{"compound": "MgZn3Se4", "space_group": "P-43m", "system": "interstitial N, an ordered alloy", "method": "DD-RSH-CAM", "remark": "the guest may have taken a host atom's site", "d_min(N–Se), q = +3 [Å]": 1.64}